the reaction CH3C* → CH2C* + H* on N-terminated ε-TaN(10-11) / r2SCAN+rVV10//rev-vdW-DF2 (remark: the same calculation in rev-vdW-DF2 missed its lab check; the barrier may be too low, as DFT didn't follow the whole path; the saddle is mainly another motion than the bond's breaking) / activation energy (E_a) relative to the adsorbed reactant state: 0.90 eV
reaction Ru(acac)3* → Ru(acac)2* + acac* on Ru(0001) precovered with 1.3 acac per nm², 1.59 nm² cell, acac: acetylacetonate / rev-vdW-DF2 (remark: this method missed its lab check on clean surfaces' barriers; the barrier may be too high, as the path starts above the reactants' lowest state; DFT didn't follow the whole path) / activation energy (E_a) relative to the adsorbed reactant state: 0.70 eV
SiBrI* dissociation to SiBr* and I* on C54-phase TiSi2(131) with mixed Si/Ti termination (indexed with a < b < c) / optB88-vdW//rev-vdW-DF2 (remark: the same calculation in rev-vdW-DF2 missed its lab check; a bond is so stretched that an adsorbate may be little more than its pieces; a lower path, on which other bonds change too, may exist; the barrier may be far too high, as the path may not begin at the reactant's lowest pose; the path may not begin at the reactant's pose) / activation energy (E_a) relative to the adsorbed reactant state: 1.04 eV
elementary step CHCHCHCHCHCH2CHC* + * → CHCHCHCHCHCHCHC* + H* on θ-CuAl2(001) with Al termination / rev-vdW-DF2 (remark: this method missed its lab check) / activation energy (E_a) relative to the adsorbed reactant state: 1.03 eV
SiHN(CH3)2_ad → SiN(CH3)2_ad + H_ad on IrSi (011) (Si-terminated, axes b < a < c) / rev-vdW-DF2 (remark: this method missed its lab check; the saddle has no imaginary mode on a rigid slab) / activation energy (E_a) relative to the adsorbed reactant state: 1.03 eV
elementary step CH3N* → CH2N* + H* at the Al/Ir-terminated (110) surface of IrAl / optB88-vdW//rev-vdW-DF2 (remark: the same calculation in rev-vdW-DF2 missed its lab check) / activation energy (E_a) relative to the adsorbed reactant state: 0.88 eV
the reaction (EtCp)* → cyclo[C(CHCH3)CHCHCHCH]* + H* on Si-terminated NiSi2(111) / optB88-vdW//rev-vdW-DF2 (remark: the same calculation in rev-vdW-DF2 missed its lab check) / activation energy (E_a) relative to the adsorbed reactant state: 0.80 eV
cyclo[CCCH2CH2CCHCH2CH]_ads → cyclo[CCCH2CH2CCCH2CH]_ads + H_ads at the rhodium (211) surface / RPBE//rev-vdW-DF2 / activation energy (E_a) relative to the adsorbed reactant state: 0.56 eV
the reaction MoOI* → MoI* + O* on Mo(111) / rev-vdW-DF2 (remark: this method missed its lab check) / activation energy (E_a) relative to the adsorbed reactant state: 0.89 eV
MoO2Br2* → MoO2Br* + Br* on the Si-terminated tetragonal MoSi2(112) surface / RPBE//rev-vdW-DF2 / activation energy (E_a) relative to the adsorbed reactant state: 0.11 eV / apparent activation energy relative to the gas-phase reactant: -1.32 eV
HF* dissociation to F* and H* on the Si-terminated NbSi2(10-12) surface / RPBE//rev-vdW-DF2 / activation energy (E_a) relative to the adsorbed reactant state: 0.34 eV / apparent activation energy relative to the gas-phase reactant: 0.28 eV
elementary step CH3CHCH3* + * → CH3CHCH2* + H* on Al3Ti(110) with Al termination / rev-vdW-DF2 (remark: this method missed its lab check) / activation energy (E_a) relative to the adsorbed reactant state: 1.26 eV